Simulation summary

Formula & Space group & System & Method & Remark & γ_surf [J m⁻²] \\
\hline
MgCa2PAs(110) surface & Cmc21 & 12.2 Å thick layer & DFT-HSE06 & - & 1.09 \\
Au5Pd6Fe(010) surface & Cmmm & 11.9 Å thick layer & DFT-PBEsol & - & 1.53 \\
Mo3WTa2N4(110) surface & P4mm & 6.4 Å thick layer & MACE-MPA-0 (machine-learned potential) & - & 1.91 \\
Al4NiCoRu2(100) surface & I4/mmm & 10.4 Å thick layer & SevenNet-l3i5 (machine-learned potential) & - & 1.94 \\
GaCuGe(110) surface & F-43m & 4.1 Å thick layer & DFT (LDA) & doubtful: it includes the strain energy of another functional's geometry & 1.02 \\
NiPt2Co2Fe5(110) surface & P4mm & 7.6 Å thick layer & DFT-r2SCAN & - & 2.32 \\
RhAl8 & I4/mmm & (001) surface, 7.9 Å film & DFT-PBEsol & - & 1.21 \\
KAs2(010) surface & C2/m & 10.9 Å thick layer & DFT-HSE06 & - & 0.41 \\